Simulation summary

Al4Se3S (P3m1), -1% biaxial strain parallel to (0001) by LDA => total energy per atom referenced to zero strain 1.870 meV atom⁻¹, average in-plane stress (tensile positive) -1.270 GPa
yttrium oxide (P-42_1c), +0.8% biaxial strain parallel to (110) by r²SCAN => total energy per atom referenced to zero strain 0.694 meV atom⁻¹, average in-plane stress (tensile positive) 0.980 GPa
L12 TaCo3, +3% biaxial strain parallel to (111) by CHGNet 0.3.0 (machine-learned potential) => total energy per atom referenced to zero strain 18.41 meV atom⁻¹, average in-plane stress (tensile positive) 7.535 GPa
GaInO3 (R3c), +3% biaxial strain parallel to (0001) by CHGNet 0.3.0+D3(BJ) (machine-learned potential) => total energy per atom referenced to zero strain 19.24 meV atom⁻¹, average in-plane stress (tensile positive) 9.063 GPa
BN (F-43m), +2% biaxial strain in the (001) plane by GGA-PBE => total energy per atom referenced to zero strain 12.32 meV atom⁻¹, average in-plane stress (tensile positive) 16.27 GPa
orthorhombic tridymite (silica) (C222_1), +1.2% biaxial strain parallel to (001) by PBE+D3(BJ) => total energy per atom referenced to zero strain 1.025 meV atom⁻¹, average in-plane stress (tensile positive) 1.005 GPa
Al2InGaTeSe3, 2D sheet, isotropic in-plane strain of -1% by LDA => total energy per atom referenced to zero strain 1.764 meV atom⁻¹, mean in-plane stress (σ_xx + σ_yy)/2 (negative in compression) -0.907 N/m
Ga2AlAs2Sb (Imm2), -2.25% uniaxial strain along [100], other dimensions held by LDA => total energy per atom referenced to zero strain 5.277 meV atom⁻¹, stress along the uniaxial loading direction (positive for tension) -3.084 GPa
cesium oxide (R-3m), strained +3% in shear between [0001] and [1-100] by PET-MAD-S 1.6 (machine-learned potential) => total energy per atom referenced to zero strain 0.461 meV atom⁻¹, tangential stress 0.072 GPa
Ta3C2Si (P6_3/mmc), -1.5% biaxial strain parallel to (0001) by PET-OMat-S (machine-learned potential) => total energy per atom referenced to zero strain 7.108 meV atom⁻¹, average in-plane stress (tensile positive) -6.084 GPa
fluorite-type cobalt disilicide, uniaxially strained by +1% along [111] by PET-OMat-S (machine-learned potential) => total energy per atom referenced to zero strain 0.819 meV atom⁻¹, stress along the uniaxial loading direction (positive for tension) 1.956 GPa
GaAl2P3 (P3m1), -1% biaxial strain parallel to (11-20) by GFN1-xTB (tight binding) => total energy per atom referenced to zero strain 1.804 meV atom⁻¹, average in-plane stress (tensile positive) -1.398 GPa